Calculations on rutile TiO2 with 1 Al for Ti and 1 Cl for O in 16 formula units (lowest arrangement found, stress-free, space group Cm) with DFT-PBEsol (remark: not checked against measurements; the rutile cell can't hold a distortion that may lower it) yield a calculated bandgap energy of 1.98 eV.
Calculations on wurtzite-type AlN with boron substituted on 16.7% of the cation sites ((0001) film at 0% biaxial strain, one quasi-random Al40B8N48 cell) with r2SCAN+rVV10 (remark: the same calculation in HSE06 missed its lab check) yield a calculated bandgap energy (counting any defect levels) of 4.99 eV.
With DFT (r2SCAN), we obtain for polar orthorhombic (Pca21) Hf0.5Zr0.5O2 with Ce on 6.25% of the cation sites ((111) film at +2% biaxial strain, one quasi-random Hf15Zr15Ce2O64 cell) (remark: not checked against measurements) a calculated bandgap energy (counting any defect levels) of 2.26 eV.
With hybrid DFT (HSE06), we obtain for monoclinic HfO2, space group P21/c, doped with terbium (12.5% of cation sites) and containing 3.12% compensating oxygen vacancies (stress-free, one quasi-random Hf28Tb4O62 cell) (remark: not checked against measurements; 4f levels left out) a calculated bandgap energy (counting any defect levels) of 5.33 eV.
Calculations on anatase TiO2 with 1 Be for Ti and 1 interstitial Be in 16 formula units (lowest arrangement found, stress-free, space group P1) with DFT-PBEsol (remark: not checked against measurements) yield a calculated bandgap energy of 2.27 eV.
Calculations on t-ZrO2:Sc (P42/nmc) with 18.8% Sc on the cation sublattice and 4.69% charge-compensating V_O on the O sublattice (stress-free, one quasi-random Zr26Sc6O61 cell) with HSE06 on r2SCAN+rVV10 geometries (remark: not checked against measurements) yield a calculated bandgap energy (counting any defect levels) of 5.50 eV.
With HSE06 on r2SCAN+rVV10 geometries, we obtain for polar orthorhombic (Pca21) Hf0.5Zr0.5O2 with Ge on 6.25% of the cation sites ((001) film at -2% biaxial strain, one quasi-random Hf15Zr15Ge2O64 cell) (remark: not checked against measurements) a calculated bandgap energy (counting any defect levels) of 5.48 eV.
Calculations on P42/nmc-phase ZrO2 whose cation sites are 3.12% La and whose anion sites are 1.56% F (stress-free, one quasi-random Zr31LaO63F cell) with DFT (r2SCAN) (remark: not checked against measurements) yield a calculated bandgap energy (counting any defect levels) of 4.53 eV.
With HSE06 on r2SCAN+rVV10 geometries, we obtain for wurtzite Al0.75Sc0.25N with substitutional Zn (2.08% of cations) and substitutional O (2.08% of anions) (stress-free, one quasi-random Al35Sc12ZnN47O cell, uniform polarization reversal through the layered hexagonal structure) a calculated bandgap energy (at the transition state) of 3.14 eV.
With DFT-PBEsol, we obtain for (Mg, Nb)-codoped GaN in the rocksalt structure (25% and 12.5% of cation sites, respectively) (stress-free, one quasi-random Ga30Mg12Nb6N48 cell) (remark: the same calculation in HSE06 missed its lab check) a calculated bandgap energy (counting any defect levels) of 1.59 eV.
With HSE06 on r2SCAN+rVV10 geometries, we obtain for wurtzite-type Ga0.75Sc0.25N with lanthanum substituted on 2.08% of the cation sites (stress-free, one quasi-random Ga35Sc12LaN48 cell) (remark: this method missed its lab check) a calculated bandgap energy (counting any defect levels) of 3.56 eV.
Calculations on Ge:ZrO2, tetragonal P42/nmc, 6.25% cation-site substitution, dopants ordered into adjacent cation planes in turn perpendicular to the polar-phase c axis (stress-free, Zr30Ge2O64 cell) with hybrid DFT (HSE06) (remark: not checked against measurements) yield a calculated bandgap energy (counting any defect levels) of 5.82 eV.
With hybrid DFT (HSE06), we obtain for AlN (wurtzite), Mg content 16.7% and Si content 16.7% of cation sites (stress-free, one quasi-random Al32Mg8Si8N48 cell) (remark: this method missed its lab check) a calculated bandgap energy (counting any defect levels) of 4.31 eV.
Calculations on polar o-HfO2 co-doped with cation-site Sc (6.25%) and anion-site F (3.12%) (stress-free, one quasi-random Hf30Sc2O62F2 cell) with DFT (r2SCAN) (remark: not checked against measurements) yield a calculated bandgap energy (counting any defect levels) of 4.88 eV.
Calculations on antipolar orthorhombic (Pbca) ZrO2 with Al on 6.25% of cation sites, compensating vacancies on 1.56% and uncompensated vacancies on 3.12% of O sites (stress-free, one quasi-random Zr30Al2O61 cell) with HSE06 on r2SCAN+rVV10 geometries (remark: not checked against measurements) yield a calculated bandgap energy (counting any defect levels) of 2.05 eV.
With HSE06 on r2SCAN+rVV10 geometries, we obtain for Ce-doped orthorhombic Pbcn Hf0.5Zr0.5O2 with 6.25% of cation sites doped (stress-free, one quasi-random Hf15Zr15Ce2O64 cell) (remark: not checked against measurements) a calculated bandgap energy (counting any defect levels) of 4.17 eV.